crystal; space group; system; method; remark; result; experimental value
La3Sc (0001); P63/mmc; thickness t = 11.3 Å; PBE; -; D(E) averaged from about 0.2 eV below to about 0.2 eV above EF 1.617 states/eV per atom; -
Y4Ta2Nb2O15N; P1; -; PBE; -; "computed largest gap near EF 2.327 eV; computed electronic gap between occupied and empty levels 0.627 eV"; -
LiNbO3-type LiTaO3; -; neutral lithium on the tantalum site (Li_Ta), relative to the pure elements, supercell of 40 atoms; LDA; doubtful: it includes the strain energy of another functional's geometry; formation energy 14.03 eV; -
tetragonal ZrO2 (100); -; thickness t = 7.2 Å; HSE06; -; computed energy gap 5.14 eV; bulk ZrO2 (tetragonal, P42/nmc): band gap = 5.8 eV
GaAlPSb; -; film, in (11-20) orientation,, around 8 Å in thickness, indices relative to the ordered structure's axes, outermost Sb exchanged for Bi; r2SCAN; -; electron affinity χ 3.65 eV; -
Cd2HgZnS4; P3m1; neutral mercury on the cadmium site (Hg_Cd) (site 2 of 2), relative to the pure elements, supercell of 32 atoms; PBEsol; -; formation energy 0.91 eV; -
SnPtSe4; P2/c; sheet, 2 layers; LDA; -; E_vac − E_VBM 5.88 eV; -
Sn2S3Se; Pm; sheet, 3 layers; r²SCAN+rVV10; -; orientationally averaged effective hole mass (harmonic average) 0.536 m0; -